Calculated properties

Formula & Case & Functional & Remark & Result \\
\hline
clean m-HfO2(001) & Cl atom (bonded to Al, and to 2 Hf of the surface; Cl-Al 2.26 Å, Cl-surface Hf 2.63 to 3.06 Å) of intact adsorbed AlCl3, adsorbed at an areal density of 0.95/nm² & r2SCAN ΔSCF on r2SCAN+rVV10 geometries & not checked against measurements; the surface is metastable, as it has a lower form; at best metastable, as a reacted form is lower & Cl 2p3/2 XPS chemical shift referenced to the Cl atom bonded to Al in the free AlCl3 molecule -1.96 eV; initial-state term of ΔEB(Cl 2p3/2) relative to Cl attached to Al in AlCl3 gas -0.33 eV; final-state contribution to the Cl 2p3/2 core-level shift relative to Cl bonded to Al in gas-phase AlCl3 -1.63 eV \\
bare W(110) & Cl atom (in Cl3W; bonded to W, and to 2 W of the surface) of the adsorbed product of the step WCl4* → WCl3* + Cl* (earlier: WCl5 dissociates at its bond to Cl), coverage 0.88 per nm² & PBEsol ΔSCF on r2SCAN+rVV10 geometries & not checked against measurements; the product may have lower forms & Cl 2p3/2 BE shift (after adding the work function of the surface without adsorbates, reference: Cl attached to H in HCl vapor) -2.91 eV \\
hydroxylated α-cristobalite SiO2(101) (single silanols, 4.9 OH/nm²) & Cl atom (in Cl2H2O2V; bonded to V; accepting an H bond from O) of the adsorbed product of the step O-VOCl2* + H2O → O-VCl2(OH)2* (earlier: VOCl3 binds at O-H and loses Cl as HCl), adsorbed at an areal density of 0.61/nm² & HSE06 ΔSCF on r2SCAN+rVV10 geometries & not checked against measurements; the product may have lower forms & Cl 2p3/2 XPS chemical shift referenced to the Cl atom bonded to V in the free VOCl3 molecule -2.04 eV \\
pristine In0.5Ga0.5As(110) & Cl atom (in ClH2Si; bonded to Si) of reacted SiH2Cl2 (split into ClH2Si (on As) and Cl (on Ga)), adsorbed at an areal density of 0.69/nm² & PBEsol ΔSCF on r2SCAN+rVV10 geometries & not checked against measurements; the alloy is an ordered stand-in; other products may be lower & Cl 2p3/2 XPS chemical shift referenced to the Cl atom bonded to Si in the free SiH2Cl2 molecule -1.70 eV \\